When the Ga_As centre near the interface of Al2O3-capped In0.5Ga0.5As(110) (depth 9.1 Å into In0.5Ga0.5As from interface 2 (bottom In0.5Ga0.5As(110)/Al2O3 interface), bonded to 2 Ga and 2 In) is calculated with r2SCAN (remark: one site in one model; one charge is only metastable; the same calculation in HSE06 missed its lab check), the transition level above valence band of In0.5Ga0.5As (+1/0) is -0.19 eV and the transition level above valence band of In0.5Ga0.5As (-1/-2) is 0.42 eV.